Calculated properties

According to HSE06, the (As$_\text{N}$–Sc$_\text{Ga}$) defect complex in hexagonal gallium nitride (charge +2, spin 1, about Cs symmetry, nucleus: Ga with 3 N at 1.89 to 1.91 Å and 1 As at 2.41 Å, 2.41 Å from the atom with the most spin, mean of 2 alike) has a ⁶⁹Ga quadrupole coupling constant of 54.1 MHz, a quadrupole asymmetry parameter of 0.14, a net spin within the atom's Voronoi cell of 0.066 electrons, a PAW-sphere s spin population of the atom of -0.007 electrons, a net p-electron spin within the atom's projector augmented-wave sphere of 0.030 electrons and an integrated d spin density inside the atomic PAW sphere of 0.022 electrons.